Computed values

Compound; Space group; Case; Method; Remark; Result
Ag1 Bi1 Li6 O6; R-3m; -; DD-r2SCANH with spin-orbit coupling; -; calculated band gap 2.88 eV
F14 H20 O7 Si17; P1; -; hybrid DFT (HSE06); -; calculated least direct gap 4.65 eV
Hg1 Y2 Zn3; P6/mmm; -; DFT-PBE; -; "density 7.45 g/cm³; energy above competing phases 1 meV/atom; cohesive energy 2.40 eV/atom; states at Fermi level 0.63 per eV per atom"
Ac1 I1; P63/mmc; -; DFT (r2SCAN); -; phonon-limited resistivity at 300 K 28.7 μΩ cm
Be1 F4 O4 P2; I-42d; -; DFT (r2SCAN); -; volume 15.5 Å³/atom
HfGaAlSi; I-4m2; -; DFT (r2SCAN); -; "density 7.78 g/cm³; cohesive energy 4.73 eV/atom; states at Fermi level 0.391 per eV per atom"
As2 Ba1 Co1 Ru1; I-4m2; -; DFT (r2SCAN); -; calculated band gap 0.00 eV
Ga2 In1 S3 Si3; C2/m; -; DFT (r2SCAN); -; energy of formation -0.48 eV/atom
Ru1 Ti2; I4/mmm; -; DFT (r2SCAN); -; net moment 0.00 μB/atom
Cu2 Li1 P1; P-3m1; -; DFT (r2SCAN); -; energy of formation -0.33 eV/atom
Cu3 Na3 O2 Te1; R-3m; -; DFT (r2SCAN); -; net moment 0.00 μB/atom
Ba1 H1 In1 Pb1; P3m1; -; r2SCAN+rVV10; -; energy of formation -0.55 eV/atom
Al2 Ba2 O7 Pb2; P-3m1; -; hybrid DFT (HSE06); -; "calculated least direct gap 4.30 eV; density 6.48 g/cm³; energy above competing phases 3 meV/atom"
Na2Sn(OH)6; R-3; -; r2SCAN+rVV10; -; volume 9.2 Å³/atom
C5 Ca3 Li4 O15; C2; -; DFT (r2SCAN); -; "density 2.47 g/cm³; energy above competing phases 20 meV/atom; cohesive energy 5.69 eV/atom"
Cs3 Hf2 S10 Sc3; Cm; -; r2SCAN+rVV10; without LO-TO splitting; top optical phonon 343 cm-1
La2Cu2In; P4/mbm; -; DFT (r2SCAN); -; calculated band gap 0.00 eV
Na1 Sb1 Te2; R-3m; -; DFT-PBEsol; -; net moment 0.00 μB/atom
BaI2; P-62m; -; DFT (r2SCAN); -; "largest coupling of a longitudinal thickness vibration 6.8 %; largest longitudinal piezoelectric strain coefficient 34.8 pC/N; largest longitudinal piezoelectric stress coefficient 0.52 C/m²; largest transverse coefficient e31,f of a clamped film 0.83 C/m²; largest longitudinal piezoelectric voltage coefficient 251.3 mV m/N; largest harvesting figure e31,f²/ε 6.3 GPa"
N3 Ta1 Th1; R3c; -; DFT (r2SCAN); -; "density 11.39 g/cm³; cohesive energy 7.35 eV/atom"
Al1 In1 O6 Te1; P312; -; hybrid DFT (HSE06); -; calculated band gap 2.83 eV
Be2 Ge1 Si1 Zr2; P-6m2; -; r2SCAN+rVV10; -; energy of formation -0.77 eV/atom
CrB-type SrGe; Cmcm; -; DFT (r2SCAN); -; calculated band gap 0.00 eV
F2 Li4 Pd1; P3m1; -; DFT (r2SCAN); -; volume 11.2 Å³/atom
C1 In7 Nb2; R-3m; wavelength: 633, thickness: 10; DFT-PBEsol; -; "mean absorption of a small sphere in water from 400 to 700 nm 7.9 μm² per μm³; mean absorption of a small sphere in water from 700 to 1350 nm 2.1 μm² per μm³; mean ε2 of the transitions between bands from 800 to 2500 nm 85.2"
Cl1 I1 Xe1; P21/c; -; r2SCAN+rVV10; -; volume 44.1 Å³/atom
KNbMoO6; P1; -; DFT (r2SCAN); -; calculated least direct gap 2.77 eV
vacancy-ordered double perovskite Cs2SnBr6; -; -; DFT (r2SCAN); -; volume 36.8 Å³/atom
Cu1 La6 Zn1; P4/mmm; -; DFT-PBEsol; -; energy of formation -0.09 eV/atom
Ba1 O6 Sr1 Ti2; Cm; -; DFT (r2SCAN); -; "density 5.55 g/cm³; energy above competing phases 2 meV/atom; cohesive energy 6.45 eV/atom"
Hg1 I4 Zn1; I-4; -; DFT (r2SCAN); -; "density-of-states mass of the electrons 0.43 mₑ; electron mass in the lightest direction 0.34 mₑ; electron mass in the heaviest direction 0.86 mₑ; electrons' distance to the next band at their edge 1.62 eV; density-of-states mass of the holes 1.65 mₑ; hole mass in the lightest direction 1.10 mₑ"
TaH2; P-3m1; -; DFT (r2SCAN); -; energy of formation -0.13 eV/atom